First-principles data

rVV10 gives HfTiCo₂B₆ in Amm2 (1/1 SL) a density of states within about 0.4 eV of the Fermi level of 0.266 states/eV per atom.